Compound, Space group, Case, Functional, Remark, top zone-centre optical mode [cm-1]
rhombohedral SnGe3Si6, "R3m, #160", -1.2% biaxial strain parallel to (0001), DFT (r2SCAN), without LO-TO splitting, 487
cubic Pt7Pd, "Fm-3m, #225", -, DFT-PBEsol, without LO-TO splitting, 216
CdBeSe2, I-42d, -, DFT-PBEsol, without LO-TO splitting, 503
V8Rh, I4/mmm, "+2.4% uniaxial strain along [001], other dimensions held", PET-OMat-S (machine-learned potential), without LO-TO splitting, 303
cubic Ni2PbO4, "Fd-3m, #227", -, SevenNet-l3i5 (machine-learned potential), without LO-TO splitting, 500
monoclinic Hf2TiS5Se, "Cm, #8", +3% uniaxial strain parallel to [100], rVV10, without LO-TO splitting, 324
V8Au, I4/mmm, -, PET-OMat-S (machine-learned potential), without LO-TO splitting, 319
CGe4Si, P3m1, -, MACE-MPA-0 (machine-learned potential), without LO-TO splitting, 507
tetragonal YAg2GaS4, "I-4, #82", -, HSE12s, without LO-TO splitting, 356
tetragonal V2Ir3Mg, "P4/mmm, #123", -, DFT-PBEsol, without LO-TO splitting, 311
tetragonal Cs2SrCdBi2, "P-4m2, #115", -, HSE12, without LO-TO splitting, 140
orthorhombic Al4P3As, "Amm2, #38", -, GFN1-xTB (tight binding), without LO-TO splitting, 385
trigonal Ga4P2AsSb, "P3m1, #156", in the Al4P2AsSb lattice, DFT (r2SCAN), without LO-TO splitting, 358
tetragonal PtRh4Ti5, "P4/mmm, #123", -, hybrid DFT (HSE06), without LO-TO splitting, 303
orthorhombic TaIr, "Cmmm, #65", -, HSE12s, without LO-TO splitting, 190
SrLaAuSTe2, Cmcm, -, DFT-PBEsol, without LO-TO splitting, 240